Crystal & Space group & Case & Functional & Result \\
\hline
Ba$_4$NaO$_{12}$Sb$_3$ & Im$\bar{3}$m & at 300 K & DFT (r2SCAN) & cutoff frequency for 50% of the phonon heat transport in 100 nm grains 74 1/cm; cutoff frequency for 90% of the phonon heat transport in 100 nm grains 266 1/cm \\
B$_2$BeC$_2$ & Pmmn & - & DFT (r2SCAN) & gravimetric heat capacity at constant volume (298 K) 1.01 kJ/(kg K) \\